Computed values

cubic Laves phase UAl2 | BEEF-vdW | net spin moment: 0.97 Bohr magnetons per atom
Cu4ZnHgGe2S2Se6 (space group Cm), +3% biaxial strain in the (001) plane | r2SCAN meta-GGA | distance from zinc to the furthest atom in its first coordination sphere: 2.552 angstrom | out-of-plane strain ε⊥ for the (001) orientation: -2.268 %
CdZn5S4Te2 (space group R3) | vdW-DF-cx | hole effective mass (harmonic mean over directions): 0.339 m_e
Pd2Sn3 (space group P6_3/mmc), -1.5% biaxial strain in the (10-10) plane | SevenNet-l3i5 (machine-learned potential) | atomic volume: 22.1 Å3/atom
HfZrNiCo (space group F-43m) | DFT (PBEsol) (remark: without LO-TO splitting) | highest Γ-point phonon frequency: 197 cm^-1
BaAl2TiO6 (space group R32) | B3PW91 | calculated band gap: 3.29 eV
Co2CuAl (space group P4/mmm) | PBEsol+DMFT | largest persistent d-electron local moment in the paramagnet: 0.688 μB | maximum short-time (τ = 0) d-shell moment: 1.497 μB | quasiparticle mass enhancement factor m*/mb: 2.152
Ta3Nb2CrC6 (space group P3m1), -3% uniaxial strain along [1-100] | MS-PBEl | mean density of states in a window of roughly ±0.4 eV centred on EF: 0.314 states/eV per atom | spin polarisation near the Fermi level: 2.28 % | maximum site-projected spin moment: 2.197 μB
HfPd8 (space group I4/mmm), +1% uniaxial strain along [001] | AM05 | mean density of states in a window of roughly ±0.2 eV centred on EF: 0.986 states/eV per atom
Al2SiSe (space group I-42d), at 4 GPa | BEEF-vdW | atomic volume: 22.6 Å3/atom
B2 NiAl (space group Pm-3m) | HSE03 | mean density of states in a window of roughly ±0.2 eV centred on EF: 0.308 states/eV per atom | avg. Fermi velocity vF: 9.887 10⁵ m/s
W2TiMoS8 (space group P3m1) | BEEF-vdW | atomic volume: 19.8 Å3/atom